{"formula": "Fm-3m NaI(100)/Fm-3m HfO2(111) interface", "xc": "r²SCAN+rVV10", "work of separation [J/m2]": 0.273, "minimum distance across the interface d_min [Å]": 2.51, "interface dipole barrier [eV]": 0.0562}
{"formula": "Pnma CaMnO3(010)/P4/nmm SmSF(001) interface", "xc": "r²SCAN+rVV10", "work of separation [J/m2]": 1.91, "minimum distance across the interface d_min [Å]": 2.29, "interface dipole barrier [eV]": -0.935}
{"formula": "Pnma Ru4Si3(001)/I4/mmm Ba2SnO4(001) interface", "xc": "r²SCAN+rVV10", "remark": "this method failed a lab check: work of separation", "work of separation [J/m2]": 1.30}
{"formula": "W(110) on Sr-ended SrHfO3(101) (orthorhombic perovskite structure)", "xc": "r²SCAN+rVV10", "remark": "this method failed a lab check: a work of adhesion's change between two substrates", "work of separation [J/m2]": 1.19, "Wad (capped at 2γ_metal) [J/m2]": 1.19, "equilibrium wetting angle θeq [°]": 134}
{"formula": "Fd-3m Ti2C(111) on P63/mmc Hf2S(0001)", "xc": "r²SCAN+rVV10", "work of separation [J/m2]": 4.96, "minimum distance across the interface d_min [Å]": 2.30, "work function difference (film minus the substrate) [eV]": 0.785}
{"formula": "Pm-3m SrTiO3(100) on P4mm BaTiO3(100)", "xc": "r²SCAN+rVV10", "work of separation [J/m2]": 2.97, "minimum distance across the interface d_min [Å]": 1.92, "interface dipole barrier [eV]": -2.80}
{"formula": "P43212 SiO2(100)/R-3m Sb2Te3(0001) interface", "xc": "r²SCAN+rVV10", "work of separation [J/m2]": 0.818, "minimum distance across the interface d_min [Å]": 2.20, "interface dipole barrier [eV]": 1.41}
{"formula": "Cu(001) coating on tetragonal zirconia-type ZrO2(101)", "measured": "Cu on ZrO2: work of adhesion 0.65 J/m² (liquid metal)", "xc": "r²SCAN+rVV10", "remark": "this method failed a lab check: a work of adhesion's change between two substrates", "work of separation [J/m2]": 1.07, "Wad (capped at 2γ_metal) [J/m2]": 1.07, "equilibrium wetting angle θeq [°]": 118}
{"formula": "P21/c SrNb2O6(101)/P42/mnm TiO2(101) interface", "xc": "r²SCAN+rVV10", "work of separation [J/m2]": 1.26, "minimum distance across the interface d_min [Å]": 1.81, "interface dipole barrier [eV]": -0.209}
{"formula": "stack of two Ni2SbTe2 monolayers", "xc": "r²SCAN+rVV10", "remark": "this method failed a lab check: work of separation", "work of separation [J/m2]": 0.428}
{"formula": "C2/c NdNbO4(22-1)/R-3m YOF(0001) interface", "xc": "r²SCAN+rVV10", "work of separation [J/m2]": 1.43, "minimum distance across the interface d_min [Å]": 2.08, "interface dipole barrier [eV]": 0.578}
{"formula": "P63/mmc MnBi(10-10) on Pnma NiSi(001)", "xc": "r²SCAN+rVV10", "work of separation [J/m2]": 1.55, "minimum distance across the interface d_min [Å]": 2.52, "work function difference (film minus the substrate) [eV]": -0.197}
{"formula": "F-43m BN(110) on F-43m YNiBi(110)", "xc": "r²SCAN+rVV10", "work of separation [J/m2]": 1.39, "minimum distance across the interface d_min [Å]": 2.03, "interface dipole barrier [eV]": 1.33}
{"formula": "Pnma ZrPtGe(100)/Pm-3m YAg(110) interface", "xc": "r²SCAN+rVV10", "work of separation [J/m2]": 2.92, "minimum distance across the interface d_min [Å]": 2.58, "work function difference (film minus the substrate) [eV]": 1.60}
{"formula": "Fm-3m ZrN(100)/P63/mmc Mg(0001) interface", "xc": "r²SCAN+rVV10", "work of separation [J/m2]": 1.29, "minimum distance across the interface d_min [Å]": 2.36, "work function difference (film minus the substrate) [eV]": -1.78}
{"formula": "F-43m GaP(110)/P4/nmm Bi2OS2(001) interface, coincidence cell 2", "xc": "r²SCAN+rVV10", "work of separation [J/m2]": 0.511, "minimum distance across the interface d_min [Å]": 2.11, "interface dipole barrier [eV]": 0.554}
{"formula": "Fd-3m MgAl2O4(110)/Pnma Sb2Se3(100) interface", "xc": "r²SCAN+rVV10", "work of separation [J/m2]": 0.596, "minimum distance across the interface d_min [Å]": 2.20, "interface dipole barrier [eV]": 0.566}
{"formula": "Fm-3m TiN(100)/F-43m TbNiSb(100) interface", "xc": "r²SCAN+rVV10", "remark": "this method failed a lab check: work of separation", "work of separation [J/m2]": 1.51}
{"formula": "P42/mnm TiO2(100)/I4/mmm Ba2ZrO4(001) interface", "xc": "r²SCAN+rVV10", "work of separation [J/m2]": 0.428, "minimum distance across the interface d_min [Å]": 2.95, "interface dipole barrier [eV]": 1.36}
{"formula": "I41/a SrZnF4(101)/Pnma MgB4(001) interface", "xc": "r²SCAN+rVV10", "work of separation [J/m2]": 1.80, "minimum distance across the interface d_min [Å]": 1.46, "interface dipole barrier [eV]": 0.512}
{"formula": "4H SiC(0001)A/P63/mmc MoTe2(0001) interface", "xc": "r²SCAN+rVV10", "work of separation [J/m2]": 0.680, "minimum distance across the interface d_min [Å]": 2.12, "interface dipole barrier [eV]": 0.647}
{"formula": "Pm-3n Nb3Ge(110)/Pnma CaTiO3(100) interface", "xc": "r²SCAN+rVV10", "remark": "this method failed a lab check: work of separation", "work of separation [J/m2]": 2.29}
{"formula": "Cmcm ScGe2(010)/Pnma NiSi(001) interface", "xc": "r²SCAN+rVV10", "work of separation [J/m2]": 2.52, "minimum distance across the interface d_min [Å]": 2.31, "work function difference (film minus the substrate) [eV]": 0.538}
{"formula": "P2/c ScNbO4(010) on P21 HfZrO4(001) [ferroelectric hafnia (100)]", "xc": "r²SCAN+rVV10", "work of separation [J/m2]": 2.81, "minimum distance across the interface d_min [Å]": 2.13, "interface dipole barrier [eV]": -0.565}
{"formula": "Cm InGa3N4(010) [wurtzite (11-20)]/Fd-3m Si(110) interface, coincidence cell 2", "xc": "r²SCAN+rVV10", "work of separation [J/m2]": 2.49, "minimum distance across the interface d_min [Å]": 1.76, "interface dipole barrier [eV]": -0.899}
{"formula": "Cmc21 MoP2(021)/C2/c Y2MoO6(100) interface", "xc": "r²SCAN+rVV10", "remark": "this method failed a lab check: work of separation", "work of separation [J/m2]": 1.36}
{"formula": "Fm-3m Ag(100)/P213 FeSi(110) interface, coincidence cell 3", "xc": "r²SCAN+rVV10", "remark": "this method failed a lab check: work of separation", "work of separation [J/m2]": 2.30}
{"formula": "Fd-3m LaPt2(111)/Pm-3m HfIr3(111) interface", "xc": "r²SCAN+rVV10", "work of separation [J/m2]": 4.06, "minimum distance across the interface d_min [Å]": 2.68, "work function difference (film minus the substrate) [eV]": -1.03}
{"formula": "Fm-3m NdSb(100)/P63/mmc Ho(10-11) interface", "xc": "r²SCAN+rVV10", "work of separation [J/m2]": 1.86, "minimum distance across the interface d_min [Å]": 3.05, "work function difference (film minus the substrate) [eV]": 0.708}
{"formula": "I4/mmm MoSi2(001)/P63/mmc TiSe(10-10) interface", "xc": "r²SCAN+rVV10", "work of separation [J/m2]": 1.67, "minimum distance across the interface d_min [Å]": 2.29, "work function difference (film minus the substrate) [eV]": 0.632}
{"formula": "P-3m1 SnSe2(0001) on Ibam SiS2(110)", "xc": "r²SCAN+rVV10", "work of separation [J/m2]": 0.147, "minimum distance across the interface d_min [Å]": 3.33, "interface dipole barrier [eV]": 0.0391}
{"formula": "Pbca HfO2(010) on Fd-3m Y2Ti2O7(100)", "xc": "r²SCAN+rVV10", "work of separation [J/m2]": 2.16, "minimum distance across the interface d_min [Å]": 1.92, "interface dipole barrier [eV]": 0.375}